DFT results

formula  space group  system  functional  remark  ⁹¹Zr anisotropic hyperfine coupling constant b (A∥ = a + 2b) [MHz]
monoclinic ZrO2  P21/c  F on O's site next to Y on Zr's site, charge -1, spin 1/2, on the O site with 3 Zr at a mean 2.09 Å, about C1 symmetry, nucleus: Zr with 7 O at 2.05 to 2.30 Å, 3.31 Å from the atom with the most spin  PBEsol on HSE06 geometries  hardly checked against measurements for such a metal; the orbital term is left out, and may be large; the isotropic part lacks core polarization  -2.19